With r2SCAN+rVV10, we obtain for one H2O molecule on a suspended pristine bilayer of hexagonal SiO2 (translocation transition state) a pore expansion ⟨Δr∥⟩ (mean in-plane displacement of the nearest atoms, positive away from the guest) of 0.01 Å, a maximum displacement d_max of any atom in the sheet of 0.11 Å, a membrane deformation energy of 0.11 eV and a M_tot (spin) of 0.00 μ_B.